First-principles data

[r2SCAN meta-GGA] ordered AlSb₀.₁₂₅As₀.₈₇₅ [F4̄3m, #216], Ta_Al, ordered-alloy host, Wyckoff position 16e, coordinated by 4 As atoms (mean bond length 2.48 Å): minimum Ta–As interatomic distance in charge state +2 = 2.49 Å, displacement of Ta from the lattice site in charge state +2 = 0.05 Å, minimum Ta–As interatomic distance in charge state +1 = 2.54 Å, displacement of Ta from the lattice site in charge state +1 = 0.03 Å, minimum Ta–As interatomic distance in charge state 0 = 2.56 Å, displacement of Ta from the lattice site in charge state 0 = 0.01 Å